Computed values

monoclinic HfO2 (P21/c), C on O's site next to C on O's site by DFT (r2SCAN) (remark: C_O–C_O(+6) may not be converged; a level of C_O–C_O may be missing) -> binding energy of the complex for C_{O}³⁺ + C_{O}³⁺ -> (C_{O}–C_{O})⁶⁺ (positive = bound) 2.02 eV